First-principles data

HfSSe, freestanding sheet / WC / theoretical band gap 0.6 eV
hexagonal Ti3ReS8 (space group P-6m2), at 0.5 GPa / PBE+D3(BJ) / volume 18 Å³/atom